With r²SCAN, we obtain for an O atom (bonded to 1 In, 1 Ga and 2 Zn; 3.44 Å from the defect) at an O vacancy (charge +2; the missing O was bonded to 2 In, 1 Ga and 1 Zn; nearest metals Zn at 2.5 Å, In at 2.5 Å, Ga at 2.7 Å, In at 2.8 Å and Zn at 3.1 Å) in amorphous InGaZnO4 (remark: not checked against measurements; a learned potential made the glass; without the cell's charged background, about 0.2 eV higher per unit of positive charge; with the core hole its sign may differ) an initial-state O 1s binding-energy shift (relative to its element's mean in the defect-free film) of -0.01 eV and an initial-state O 1s binding-energy shift (relative to the same atom without the defect) of 0.17 eV.